tetragonal FeNi6 [I4/mmm, #139]; GGA-PBEsol; magnetic moment per atom: 0.88 μ_B/atom
hexagonal Y2MnGa3 [P6_3/mmc, #194], point defect Cu_{Mn}, 16.7% Cu-doped; HSE; DOS within ~0.4 eV of E_F: 0.443 states/eV per atom; spin polarization near E_F: 15.84 %; net magnetic moment of the simulation cell (spin only): 21.25 μB; maximum local spin moment: 4.323 μB
tetragonal NbW4Mo5 [P4/mmm, #123]; DFT-LDA; DOS within ~0.2 eV of E_F: 0.599 states/eV per atom
(11-20) rhombohedral ScZrPSe surface [R3m, #160], 9.2 Å thick; r²SCAN; DOS within ~0.2 eV of E_F: 0.569 states/eV per atom
monoclinic V2W5Mo5 [C2/m, #12], point defect v_{Mo}^{0} (site 3 of 3), 36-site supercell; HSE12; DOS within ~0.4 eV of E_F: 0.387 states/eV per atom
(100) orthorhombic LaPt2Ge surface [Pnma, #62], 11.4 Å thick; r²SCAN; surface energy γ: 1.40 J/m2
Ta2C [P-31m], (10-10) surface, 17.1 Å film; HSE; DOS within ~0.2 eV of E_F: 0.358 states/eV per atom
orthorhombic La2Ni3PtGe4 [C222, #21], point defect Al_{Ge} (site 1 of 3), 1/12 substitution; GGA-PBEsol; DOS within ~0.4 eV of E_F: 0.615 states/eV per atom
(110) tetragonal NiTaO4 surface [I4_1md, #109], 4.6 Å thick; N12-SX (remark: doubtful: it includes the strain energy of another functional's geometry); surface energy γ: 0.96 J/m2
tetragonal CoNbGe2 [P4/nmm, #129]; r²SCAN; a-axis length: 3.685 angstrom; c-axis lattice parameter: 8.655 angstrom
trigonal ZnS [P3m1, #156], point defect Sn_{S} (site 8 of 8), 1/24 substitution; DFT-LDA; theoretical widest gap in the density of states around E_F: 0.531 eV; theoretical energy gap between occupied and unoccupied states: 0.000 eV; vs expt.: ZnS (sphalerite, F-43m): band gap 3.8 eV (p-type)
In3PSb2 [P-3m1], (11-20) surface, 4.0 Å film; GGA-PBEsol; surface energy γ: 0.38 J/m2
(010) orthorhombic Ga2Al3PAs4 surface [Imm2, #44], 8.0 Å thick; HSE; ionisation energy: 5.73 eV
cubic pyrochlore Ca2Ta2O7, point defect Na_{Ca}, 1/8 substitution; MACE-MPA-0 (machine-learned potential); substitution energy: 3.34 eV
trigonal NbMo3Se6Te2 [P3m1, #156], point defect V_{Mo}^{0} (site 2 of 3), 36-site supercell; r²SCAN; DOS within ~0.4 eV of E_F: 0.431 states/eV per atom
monoclinic InGa5N4As2 [Cm, #8], point defect V_{N}^{0} (site 2 of 4), 36-atom supercell, elemental reference states; PET-OMAD-S (machine-learned potential); E_form: 1.71 eV
XA-type Fe2CoSi; BEEF-vdW; DOS within ~0.2 eV of E_F: 0.383 states/eV per atom; average band velocity magnitude at E_F: 4.255 10⁵ m/s; spin polarization near E_F: 52.29 %; maximum local spin moment: 2.635 μB
tetragonal CoCu2Al2 [I4mm, #107]; HISS; DOS within ~0.4 eV of E_F: 0.210 states/eV per atom; spin polarization near E_F: -25.52 %; maximum local spin moment: 1.704 μB
(11-20) rhombohedral TiTaNb2C3 surface [R3m, #160], 6.2 Å thick; r2SCAN+SOC; theoretical band gap E_g: 0.00 eV
tetragonal Pt2Pd [I4/mmm, #139], point defect V_{Pd}^{0}, 27-site supercell; HSE12; DOS within ~0.4 eV of E_F: 0.912 states/eV per atom
(010) orthorhombic YPtAl surface [Pnma, #62], 4.4 Å thick; r²SCAN; mean nearest-neighbour distance: 2.601 angstrom; extent of the slab's atomic coordinates along the surface normal: 2.415 angstrom; shortest nearest-neighbor distance: 2.489 angstrom
orthorhombic CaYZn4 [Immm, #71], point defect V_{Ca}^{0}, 24-site supercell; r²SCAN; DOS within ~0.4 eV of E_F: 0.604 states/eV per atom
trigonal Rb3NaW2O8 [P-3m1, #164], point defect As_{O} (2-fold site), 1/16 substitution; HSE (remark: doubtful: it includes the strain energy of another functional's geometry); substitution energy: 5.29 eV
(101) tetragonal Y3CuZn2 surface [P4/mmm, #123], 9.9 Å thick; SG4; workfunction: 3.30 eV